First-principles data

| Formula | Case | Functional | Remark | Thermochemical threshold energy at 0 K [eV] |
|---|---|---|---|---|
| gas-phase dissociative electron attachment e⁻ + SbHMe2 → SbHMe⁻ + CH3 | - | PBE0-D3(BJ)//ωB97X-D3(BJ) | not checked against measurements | 1.39 |
| gas-phase ion-pair formation e⁻ + LaMe3 → LaMe2⁺ + CH3⁻ + e⁻ | - | PBE0-D3(BJ)//ωB97X-D3(BJ) | not checked against measurements | 7.92 |
| gas-phase ionizing electron–SiH(NSi2H6) collision yielding SiH + NSi2H6⁺ + 2e (fragment ion rearranged) | - | PBE0-D3(BJ)//ωB97X-D3(BJ) | not checked against measurements | 10.36 |
| the gas-phase dissociative ionization e⁻ + NiHCl → NiCl⁺ + H + 2 e⁻ | - | PBE0-D3(BJ)//ωB97X-D3(BJ) | not checked against measurements | 11.46 |
| electron-impact cracking of MoBr2(CO)3 gas to MoBr2(CO)2⁺ + CO + 2e⁻ | - | B2GP-PLYP-D3(BJ)//ωB97X-D3(BJ) | not checked against measurements; a ground state's spin is unsure | 9.38 |
| the gas-phase dissociative ionization e⁻ + Si(nPr)Cl → SiCl + nPr⁺ (rearranged) + 2 e⁻ | - | PBE0-D3(BJ)//ωB97X-D3(BJ) | not checked against measurements | 10.06 |
| gas-phase dissociative ionization e⁻ + BCl2(Me-amd) → BCl2 + Me-amd⁺ (rearranged) + 2 e⁻ | Me-amd: N,N'-dimethylacetamidinato | r2SCAN-D4//ωB97X-D3(BJ) | not checked against measurements | 13.19 |
| gas-phase dissociative electron attachment e⁻ + CuCp2 → CuCp + Cp⁻ | - | PBE0-D3(BJ)//ωB97X-D3(BJ) | not checked against measurements | 0.36 |
| the gas-phase ion-pair formation e⁻ + Co(NH2)2 → Co(NH2)⁺ + NH2⁻ + e⁻ | - | r2SCAN-D4//ωB97X-D3(BJ) | not checked against measurements | 10.18 |
| gas-phase dissociative ionization e⁻ + GaMe2(CH2SiMe3) → GaMe2 + CH2SiMe3⁺ (rearranged) + 2 e⁻ | - | B2GP-PLYP-D3(BJ)//ωB97X-D3(BJ) | not checked against measurements | 9.77 |
| gas-phase dissociative electron attachment e⁻ + GeMe2I → GeMe2⁻ + I | - | B2GP-PLYP-D3(BJ)//ωB97X-D3(BJ) | not checked against measurements | 1.48 |
| electron-impact cracking of Mo(CO)(N2) gas to Mo(N2)⁺ + CO + 2e⁻ | - | CCSD(T)//ωB97X-D3(BJ) | not checked against measurements; a ground state's spin is unsure | 7.45 |